Computed values

Formula; Case; Functional; Remark; Stable charge across the gap of amorphous InGaZnO4 [e]
Ga on Al's site near the interface of amorphous Al2O3 on amorphous InGaZnO4; 4.9 Å into the amorphous Al2O3 from interface 2, at a site bonded to 5 O; hybrid DFT (HSE06); "one site in one model; shallow levels aren't counted"; 0.00
defect complex of an oxygen vacancy and an added sulfur atom near the a-SiO₂/a-InGaZnO₄ heterointerface; a-SiO₂ side of interface 1, d = 1.6 Å; TASK; "one site in one model; shallow levels aren't counted"; 0.00